DFT results

trigonal Pd₂RhIn₃ [P3̄m1, trigonal] / PBEsol / average volume per atom: 16.8 Å³/atom